[LAK on r2SCAN geometries] a-In-Zn-O (cation ratio In:Zn = 2:1), In atom (bonded to 5 O; to 4 O without the defect; 3.18 Å from the defect) at an O vacancy (charge +2; the missing O was bonded to 3 In; nearest metals In at 2.4 Å, In at 2.5 Å, Zn at 2.8 Å, In at 3.2 Å and In at 3.4 Å) (remark: such values missed their lab check, which had only other elements; a learned potential made the glass): quadrupole coupling constant C_Q of ¹¹⁵In = 286 MHz